Computed values

compound  symmetry  case  method  cRPA Hubbard U for the frontier d bands [eV]  on-site exchange interaction J of the frontier d bands in the constrained random-phase approximation [eV]  correlation strength U/W of the frontier d bands from constrained RPA  ratio of the intersite electron-transfer energy cost to the hopping-induced orbital broadening
nickel(II) bromide (NiBr2)  #141  -  constrained RPA (on PBEsol's bands without spin)  3.8  0.45  1.67  1.95
CoCs2O3  #12  bands: r2scan  constrained RPA (on r²SCAN's bands without spin)  4.2  0.33  1.63  2.97